First-principles data

amorphous Ta2O5 film surface with an areal OH density of 4.7/nm², reaction C5H7O2* + H* → Hacac at a full inhibitor layer of acetylacetone (enol) (bound by Hacac + OH* → C5H7O2* + H2O; 3.1 per nm²), 1.27 nm² supercell by transition-state theory on ωB97M-V//r²SCAN+rVV10 (remark: r2SCAN+rVV10 missed its lab check on layers' densities and losses; a higher saddle may lie on the way; one patch of a glass that a learned potential made; other bonds change too; the loss may only thin the layer; the slab has a lower form) → common logarithm of the net per-site reaction rate in s⁻¹ at 150 °C, competition from other reactions ignored -2.5, common logarithm of the net per-site reaction rate in s⁻¹ at 250 °C, competition from other reactions ignored 0.5, common logarithm of the net per-site reaction rate in s⁻¹ at 350 °C, competition from other reactions ignored 2.6, common logarithm of the net per-site reaction rate in s⁻¹ at 450 °C, competition from other reactions ignored 4.1
aqueous cleavage of the Si-N bond of SiH-NH at a corner of the cage Si4(NH)6, whose other corners bear H (a cluster model of silicon nitride) by acid hydrolysis with H3O⁺, 3 added explicit waters, c(etchant) = 1 mol/L, along the associative path by LC-ωPBE-D3(BJ)/SMD//B3LYP-D4 (remark: this method missed its lab check; the change with temperature is unreliable; rough, as its top isn't a saddle; ωB97M-V's Si-N barriers are far below those from measured etch rates) → per-bond log10 TST rate (rate in s⁻¹) for 1 M etchant at T = 80 °C 12.0, per-bond log10 TST rate (rate in s⁻¹) for 1 M etchant at T = 160 °C 11.4
gas-phase reaction BH2Et → BH2 + Et by a collision-limit estimate on r²SCAN-D4//PBE0-D3(BJ) (remark: not checked against measurements) → log10(k∞,max/s⁻¹) at 200 °C -24.9, log10(k∞,max/s⁻¹) at 300 °C -17.3, log10(k∞,max/s⁻¹) at 400 °C -11.9
isolated Rh adatom at an W-alloyed B-type step edge on Rh(111) (W in alternate edge sites) by PBEsol (remark: the same calculation in r2SCAN+rVV10 missed its lab check on metal adatoms; the added element's arrangement is assumed) → E_ads(step foot) relative to the gas-phase atom (negative = exothermic) -6.472 eV
scandium- and tantalum-codoped HfO2, space group Pbcn (No. 60), cation-site fractions 12.5% Sc and 12.5% Ta, fully relaxed, single Hf24Sc4Ta4O64 SQS by r²SCAN+rVV10 → effective coordination number of O 2.9, average bond distance of O to its bonded neighbors 2.066 angstrom
trigonal tantalum carbide (Ta2C) [#164] by PBEsol on rescaled r²SCAN geometries → ΔH_f -0.66 eV/atom; vs experiment: Ta2C (cph metal sublattice): formation enthalpy = -210 kJ/mol, or -0.72 eV/atom (298 K)
the reaction hfac* + NH3* → Hhfac* + NH2* on Ir(211), Hhfac: hexafluoroacetylacetone (enol), hfac: hexafluoroacetylacetonate by rev-vdW-DF2 → transition-state N–H bond length for the bond being broken 1.89 angstrom, forming O-H bond distance at the TS 1.03 angstrom, magnitude of the TS imaginary frequency with the slab atoms held fixed 149 cm⁻¹, net charge on the adsorbate at the saddle point (Bader partitioning) -0.70 e, ZPE correction to E_a,fwd -0.11 eV
InGaZnO4 quenched into the amorphous state at 3 K ps⁻¹, In atom (bonded to 6 O at 2.11 to 2.51 Å), defect-free, melt-quenched sample 5 by HSE06 on r²SCAN geometries (remark: such values missed their lab check, which had only other elements; a learned potential made the glass) → ¹¹⁵In quadrupolar coupling constant C_Q 280 MHz
gas-phase reaction MoO2(tBu-amd)2 + H2 → MoO2H(tBu-amd) + HtBu-amd, tBu-amd: N,N'-di-tert-butylacetamidinato by r²SCAN-D4//PBE0-D3(BJ) (remark: not checked against measurements) → apparent enthalpy barrier of the single step at 298 K, relative to infinitely separated reactants 128.3 kJ mol⁻¹
dissociation of adsorbed TaBr into adsorbed Ta and Br on Al-terminated Al3Ta(110) by rev-vdW-DF2 (remark: this method puts whole depositions too far uphill) → reaction energy at infinite separation of the adsorbed species 0.70 eV
gaseous Al(CF3)2, name: bis(trifluoromethyl)aluminium by ωB97M-V//ωB97X-D3(BJ) → cation relaxation energy (E_rearranged − E_neutral geometry) -4.03 eV, ΔE_relax (anion, neutral geometry → anion geometry) -0.51 eV
cubic Pd-Al compound PdAl [#198], vacancy-mediated Pd self-diffusion jump, jump vector (0.2, -0.3, 0.5) in fractional coordinates, jump length 3 Å by RPBE + a wind-force scattering model (remark: the same calculation in r2SCAN missed its lab check; its sign is often wrong in transition metals) → electron-wind coefficient K = Z*_wind ρ for current along the jump (negative for a push along the electron flow) -248 micro-ohm cm
o-HfO2 [#29], substitutional silicon on the hafnium site, charge +1, spin 1/2, about C1 symmetry, nucleus: O with 1 Si at 1.87 Å and 2 Hf at 2.10 to 2.23 Å, 2.23 Å from the atom with the most spin by r²SCAN on HSE06 geometries (remark: the electron may be partly the host's own; in a test radical the isotropic part was over 25% off the all-electron value) → ¹⁷O Fermi contact term -59.5 MHz, ¹⁷O dipolar hyperfine coupling T (A∥ = a_iso + 2T) -43.8 MHz
Mo(N(CH3)2)4 adsorbed on Mo(110) precovered with 24.0 B per nm², surface cell area 1.75 nm² by RPBE//rev-vdW-DF2 (remark: the same calculation in rev-vdW-DF2 missed its lab check on clean surfaces; the search may have missed a lower arrangement of the layer) → E_ads (negative if bound) -0.98 eV
CaSi [Cmcm], Si vacancy by RPBE + transition-state theory with r²SCAN vibrations (remark: the same calculation in r2SCAN missed its lab check on diffusion in compounds; a lower path may exist) → log10 of the defect diffusion coefficient along the a axis in cm²/s at 300 °C -27.4
gallium nitride (GaN), complex of substitutional boron on the gallium site and a vacancy on the nitrogen sublattice, most favourable atomic arrangement for each defect charge by HSE06 (remark: not checked against measurements) → Ω_rel for q = +1 with E_F at the valence-band maximum -11.7 Å3, Ω_rel for q = +1 with E_F at the conduction-band minimum -5.6 Å3, biaxial strain coefficient of the formation energy ((001) plane, tensile strain positive) in charge state +1, Fermi energy at the valence-band maximum 393 meV/%, first derivative of the defect formation energy with respect to tensile strain, [100] uniaxial stress, q = +1, Fermi level pinned at the top of the valence band 134 meV/%
Hf0.5Zr0.5O2 in the monoclinic P21/c phase with cation-site fractions of 12.5% Y and 6.25% Ce and a compensating O-site vacancy fraction of 3.12%, fully relaxed, single Hf13Zr13Y4Ce2O62 SQS by HSE06 (remark: not checked against measurements; the monoclinic phase is strongly distorted) → shortest edge length of the pseudo-cubic unit cell 5.207 angstrom, middle pseudocubic lattice parameter 5.221 angstrom, max(a_pc, b_pc, c_pc) 5.376 angstrom
excess Pd atom in non-crystalline TiN, relaxation started from the biggest holes in the network, averaged over sites by r²SCAN (remark: not checked against measurements; a learned potential made the glass; the glass settled further at some sites) → formation energy in the Pd-rich limit (bulk Pd reference) 0.06 eV
CH adsorbed on Al/Rh-terminated RhAl(110) by rev-vdW-DF2 → nearest-neighbour C_ads–Al_surf distance 1.96 angstrom, nearest-neighbour C_ads–Rh_surf distance 2.31 angstrom, internal C-H bond length of the adsorbate 1.10 angstrom
amorphous mixed oxide of indium, gallium and zinc in the atomic proportions 1:3:6, O atom (bonded to 2 Ga and 2 Zn; 2.96 Å from the defect) at interstitial H (charge -1; as H on metal; nearest metals Zn at 1.7 Å, In at 1.9 Å, Zn at 2.8 Å, Zn at 2.9 Å and Zn at 3.2 Å) by LAK on r²SCAN geometries (remark: such values missed their lab check; a learned potential made the glass; usually not the lowest form at this charge) → ¹⁷O quadrupole coupling constant (C_Q) 2.64 MHz
amorphous SiO2 with 4.1 OH per nm², reaction O-[C3H9Si]* + MoOCl4 → O-MoCl4(O[C3H9Si])* at a full inhibitor layer of (dimethylamino)trimethylsilane (bound by SiMe3(NMe2) + H* → SiC3H9* + C2H7N; 2.8 per nm²), 1.45 nm² cell by rev-vdW-DF2//r²SCAN+rVV10 (remark: not checked against measurements; one patch of a glass that a learned potential made; the slab has a lower form) → apparent barrier (transition state vs. separated reactants) 1.58 eV, activation energy E_a referenced to the adsorbed state 2.03 eV, reaction energy from the separated reactants to the adsorbed products 0.13 eV
LaF3 bulk phase [P-3c1], etch reaction LaF3(s) + 3 H2(g) → LaH3(g) + 3 HF(g) by HSE06-D3(BJ)//r²SCAN+rVV10 (remark: only r2SCAN+rVV10 has a lab check's verdict) → ΔE_overall per atom removed 11.53 eV
gaseous Ni(PF3)3, name: tris(trifluorophosphine)nickel by ωB97M-V without VV10//ωB97X-D3(BJ) (remark: not checked against measurements) → isotropic static electronic polarizability 15.0 Å3
one Pt atom on free-standing pristine monolayer 1H-MoS2, at 4% biaxial tension by RPBE on r²SCAN+rVV10 geometries (remark: the same calculation in r2SCAN+rVV10 missed its lab check) → −ΔE_ads at the most stable site, relative to the free atom 2.43 eV, transition-state energy relative to the isolated atom, for passage through the sheet -0.01 eV